LaIrNi2 (R3m), Mn substituting for Ir, 1 in 8 by r2SCAN -> near-Fermi-level density of states (DOS, window half-width ≈ 0.4 eV) 0.737 states/eV per atom, DOS spin polarization near E$_F$ -0.88 %, total magnetic moment per cell 3.063 μ_B, largest single-site spin moment (m$_{max}$) 3.575 μ_B
Pd$_8$TeS (P-4) by SevenNet-l3i5 (machine-learned potential) -> bulk elastic modulus 127 GPa
L12 Mn3Sb (Pm-3m), (111) surface, 8.7 Å film by HSE06 -> work function φ 4.00 eV
Ga$_5$N$_2$As$_2$Sb (11-20) (R3m), 7.4 Å thick film by HSE06 (remark: doubtful: it includes the strain energy of another functional's geometry) -> E$_{surf}$ -0.17 J m⁻²
chalcopyrite CuBS$_2$, $\mathrm{Pb_{Cu}}$ center, doped with 10% lead by DD-r2SCANH (remark: doubtful) -> total magnetic moment per cell 0.250 μ_B, largest single-site spin moment (m$_{max}$) 0.030 μ_B
In$_3$GaAl$_2$P$_6$ (Cm), neutral $\mathrm{P_{Al}}$ center (site 2 of 2), supercell size: 36 atoms, reference: pure elements by r2SCAN+D3(BJ)-ATM -> defect formation energy 3.37 eV
Nb$_8$Au (110) (I4/mmm), 20.5 Å thick film by r2SCAN+SOC -> work function φ 4.51 eV
cubic CdS (F-43m), $\mathrm{Ni_{Cd}}$ center, on 1 of 16 sublattice sites by PET-OMat-S (machine-learned potential) -> energy of substitution 1.69 eV
WMo$_3$P$_6$As$_2$ (Cm) by HSE06 -> near-Fermi-level density of states (DOS, window half-width ≈ 0.4 eV) 0.125 states/eV per atom
Y$_2$FeRu$_3$As$_2$P$_2$ (C2) by MACE-MPA-0 (machine-learned potential) -> E$_{form}$ -0.86 eV per atom
Sc$_8$PdCu$_2$ (110) (C2/m), 4.5 Å thick film by r2SCAN -> average nearest-neighbor distance ⟨d$_{NN}$⟩ 2.598 Å, vertical distance between the film's topmost and bottommost nuclei 3.435 Å, shortest interatomic contact 2.494 Å
Mo$_2$Se$_3$Te (C2/m), two-dimensional (2D) nanosheet, 1 ML by HSE06+D3 (remark: doubtful) -> valence band maximum below the vacuum level 5.81 eV
IrB, (11-20) thin film, ~14 Å thick by r2SCAN -> near-Fermi-level density of states (DOS, window half-width ≈ 0.2 eV) 0.413 states/eV per atom
Fe$_3$CoPd$_2$Ni$_6$ (Pm), neutral $\mathrm{Ni_{Pd}}$ center (next to 2 Co, 4 Fe, 4 Ni and 2 Pd), 24-atom supercell by HSE06 -> near-Fermi-level density of states (DOS, window half-width ≈ 0.4 eV) 0.214 states/eV per atom, DOS spin polarization near E$_F$ -11.69 %, total magnetic moment per cell 35.05 μ_B, largest single-site spin moment (m$_{max}$) 3.558 μ_B
Sn3TeSe8 (R-3m) by sX-LDA (remark: doubtful: the gap is so narrow that the bands may be crossed or inverted) -> theoretical band gap 0.10 eV
RbMgAgTe$_2$ (100) (I-4m2), 11.2 Å thick film by HSE06 -> E$_{surf}$ 0.40 J m⁻²
Cd3Zn3S4Se2 (C2), (100) surface, 12.1 Å film by PBEsol -> valence band maximum below the vacuum level 5.89 eV
Ca2MgAu (P4/mmm), (110) surface, 10.2 Å film by SG4 (remark: doubtful) -> near-Fermi-level density of states (DOS, window half-width ≈ 0.2 eV) 0.828 states/eV per atom
Ta$_3$Sn (Pm-3n), $\mathrm{Y_{Ta}}$ center, on 1 of 24 sublattice sites by SevenNet-l3i5 (machine-learned potential) -> energy of substitution 0.79 eV
PtSSe (R-3m), vanadium-on-Pt substitution, on 1 of 8 sublattice sites by rVV10 (remark: doubtful: the moment doesn't fit the electron count, so bands are partly filled on this k-mesh) -> near-Fermi-level density of states (DOS, window half-width ≈ 0.4 eV) 0.255 states/eV per atom, DOS spin polarization near E$_F$ 39.10 %, total magnetic moment per cell 1.221 μ_B, largest single-site spin moment (m$_{max}$) 1.291 μ_B
In$_2$Al$_2$NP$_3$ (Amm2) by PET-MAD-S 1.6 (machine-learned potential) -> atomic volume 20.1 Å3/atom
Cu$_3$Sn (P6$_3$/mmc), $\mathrm{Pb_{Cu}}$ center, on 1 of 18 sublattice sites by LDA -> near-Fermi-level density of states (DOS, window half-width ≈ 0.4 eV) 0.271 states/eV per atom
MoNiAl$_{10}$ (R-3), $\mathrm{Fe_{Ni}}$ center, on 1 of 4 sublattice sites by r2SCAN -> energy of substitution 0.16 eV
SrCuInSe3 (P21/m), neutral Cu vacancy, 24-atom cell by DD-RSH-CAM -> theoretical width of the largest electronic gap close to E$_F$ 1.171 eV, theoretical E$_{LUMO}$ − E$_{HOMO}$ 0.000 eV